Simulation summary

Formula, Case, Theory, Remark, Maxwellian electron-impact ionization rate coefficient at T_e = 2 eV [m³/s], Maxwellian electron-impact ionization rate coefficient at T_e = 3 eV [m³/s], Maxwellian electron-impact ionization rate coefficient at T_e = 5 eV [m³/s], Maxwellian electron-impact ionization rate coefficient at T_e = 10 eV [m³/s]
gaseous Mo(C2Me2)(CO)5, name: (2-butyne)pentacarbonylmolybdenum, binary-encounter-Bethe (BEB) theory on G0W0 levels//ωB97X-D3(BJ), not checked against measurements, 1.5e-15, 8.6e-15, 4.5e-14, 2.2e-13
gaseous OsF2, name: osmium difluoride, binary-encounter-Bethe (BEB) theory on G0W0 levels//ωB97X-D3(BJ), not checked against measurements, 1.8e-16, 1.5e-15, 9.9e-15, 5.3e-14
gaseous Cr(OAc)3, name: tris(acetato)chromium, binary-encounter-Bethe (BEB) theory on G0W0 levels//ωB97X-D3(BJ), not checked against measurements, 3.2e-16, 3.3e-15, 2.6e-14, 1.5e-13
gaseous AlCl(NHtBu), name: (tert-butylamido)chloroaluminium, binary-encounter-Bethe (BEB) theory on G0W0 levels//ωB97X-D3(BJ), not checked against measurements, 6.5e-16, 4.8e-15, 3e-14, 1.5e-13
gaseous SnH2(NMe3), name: dihydrido(trimethylamine)tin, binary-encounter-Bethe (BEB) theory on G0W0 levels//ωB97X-D3(BJ), not checked against measurements, 1.4e-15, 7.3e-15, 3.5e-14, 1.4e-13
gaseous Nb(NtBu)(OH), name: (tert-butylimido)(hydroxo)niobium, binary-encounter-Bethe (BEB) theory on G0W0 levels//ωB97X-D3(BJ), not checked against measurements; a ground state's spin is unsure, 1.5e-15, 8.3e-15, 4.1e-14, 1.8e-13
gaseous WO2I2, name: diiododioxotungsten, binary-encounter-Bethe (BEB) theory on G0W0 levels//ωB97X-D3(BJ), not checked against measurements, 5e-16, 4.2e-15, 2.7e-14, 1.3e-13
gaseous SiH3(Me-amd), "name: (N,N'-dimethylacetamidinato)silane", binary-encounter-Bethe (BEB) theory on G0W0 levels//ωB97X-D3(BJ), not checked against measurements, 5.8e-16, 4.3e-15, 2.7e-14, 1.4e-13
gaseous RuCl2(CO)3, name: tricarbonyldichlororuthenium, binary-encounter-Bethe (BEB) theory on G0W0 levels//ωB97X-D3(BJ), not checked against measurements, 5.4e-16, 4.3e-15, 2.8e-14, 1.4e-13
gaseous CoCp(thf), name: (cyclopentadienyl)(tetrahydrofuran)cobalt, binary-encounter-Bethe (BEB) theory on Hartree-Fock orbitals with an ωB97M-V threshold, not checked against measurements, 1.7e-15, 8.2e-15, 3.9e-14, 1.8e-13
gaseous MoCl2I, name: dichloroiodomolybdenum, binary-encounter-Bethe (BEB) theory on G0W0 levels//ωB97X-D3(BJ), not checked against measurements, 6.3e-16, 4.9e-15, 3e-14, 1.4e-13
gaseous SiEt(NMe2)3, name: tris(dimethylamino)(ethyl)silane, binary-encounter-Bethe (BEB) theory on G0W0 levels//ωB97X-D3(BJ), not checked against measurements, 1.2e-15, 8.3e-15, 5e-14, 2.5e-13